Calculated properties

When YCuSe₂ [P3m1] is calculated with r2SCAN+rVV10, the volume per atom is 22.8 Å3/atom.
When Sr2NiRuO6 [I4/m] is calculated with r2SCAN, the heat of formation is -2.01 eV/atom.
We ran r2SCAN on KAgCu(CN)₃ [Cm] and found that its heat of formation is 0.10 eV/atom.
When PmAg₅Zn [P4₂/mmc] is calculated with r2SCAN (remark: 4f moments left out), the net magnetization is 0.00 μB/atom.
We ran r2SCAN on KSiBO₄ [P31c] and found that its volume per atom is 11.6 Å3/atom.
We ran PBE on IrPTe [P2₁3] and found that its net magnetization is 0.00 μB/atom.
When Pr2Fe3B12 [Pmm2] is calculated with PBE, the volume per atom is 9.7 Å3/atom.
When NaTi₂VO₆ [C2/m] (element: Na) is calculated with r2SCAN+U, the average voltage for complete sodium deintercalation is 2.29 V.
We ran GW (G0W0@r2SCAN) on YOBr [P4/nmm] (start: r²SCAN) and found that its theoretical Eg is 6.76 eV.
When RbGdSiS4 [P21] is calculated with r2SCAN+rVV10, the volume per atom is 25.4 Å3/atom.
When BaMgSn₅ [Cc] is calculated with PBE, the net magnetization is 0.00 μB/atom.
When W₂N₃ [R3̄m] (without spin polarization) is calculated with r2SCAN, the density ρ is 11.82 g cm⁻³, the energy of cohesion is 6.17 eV/atom and the total density of states (TDOS) at EF is 0.33 per eV per atom.
When NaCaCu₂P₂ [P6₃/mmc] is calculated with r2SCAN, the compression modulus is 62 GPa.
We ran r2SCAN+D4 on Bi₂Sb₂TeS₅ [P1̄] and found that its heat of formation is -0.30 eV/atom.
When TbPO4 [I41/amd] is calculated with PBE (remark: 4f moments left out), the net magnetization is 0.00 μB/atom.
We ran the RPA on formation and cohesion (on PBEsol's orbitals) on TiCuAl₂ [P4/mmm] (remark: from hcp Ti) and found that its RPA formation energy is -0.38 eV/atom.
We ran HSE06 on CsGaCl₄ [Cc] and found that its theoretical Eg is 5.79 eV.
We ran r2SCAN on CaFe₂Se₄ [C2/c] and found that its density ρ is 4.17 g cm⁻³ and its energy of cohesion is 3.92 eV/atom.
We ran HSE06 on Cu₂CrO₄ [I4₁/amd] and found that its Eg^HSE06 is 1.56 eV.
We ran r2SCAN+U on RbYV₂O₆ [P4/mmm] and found that its net magnetization is 0.00 μB/atom.
We ran r2SCAN+U on Cs₂Co₂O₅ [C2/m] and found that its largest local moment is 2.83 μ_B, its magnetisation μ0M is 0.00 T and its energy of the lowest non-ferromagnetic order relative to the ferromagnetic state is -158 meV per magnetic atom.
We ran PBE force theorem on TaMnNi₂ [I4̄m2] (transition: Curie) and found that its Curie–Weiss temperature from the magnetic force theorem is 755 K, its force-theorem magnon bandwidth is 175 meV and its force-theorem spin wave stiffness coefficient is 392 meV Å².
When TiMnP [P6̄2m] is calculated with r2SCAN, the heat of formation is -1.03 eV/atom.
We ran r2SCAN+U on MnFeO₃ [P1̄] and found that its transport spin polarization for the optimal current direction is 0.0 %, its largest altermagnetic splitting between spin-up and spin-down bands is 0.00 eV and its average altermagnetic spin splitting is 0.000 eV.
We ran PBE on PbI₂ [Pbcn] and found that its heat of formation is -0.64 eV/atom. In experiments on PbI2 (CdI2 type, P-3m1), the formation enthalpy is -41.85 kcal/mol (298 K).
When U₂RuC₂ [I4/mmm] is calculated with r2SCAN, the energy released on reaction with ice is 2.96 eV per molecule.
When ScNbOs₂ [Fm3̄m] is calculated with r2SCAN, the volume per atom is 16.1 Å3/atom.
We ran HSE06 on CaCN2 [P3121] and found that its theoretical Eg is 5.07 eV.
When Ba4PbBr10 [Immm] is calculated with HSE06, the theoretical minimum direct energy gap is 4.70 eV.
We ran r2SCAN+rVV10 on Cu₃MgBr₅ [P1] and found that its density ρ is 4.62 g cm⁻³ and its energy of cohesion is 3.13 eV/atom.
When Rb₂AuSn [C2/c] (without spin polarization) is calculated with r2SCAN, the density ρ is 5.03 g cm⁻³, the energy of cohesion is 2.31 eV/atom and the total density of states (TDOS) at EF is 0.206 per eV per atom.
When Ca2Ir2Si [C2/c] is calculated with r2SCAN, the net magnetization is 0.00 μB/atom.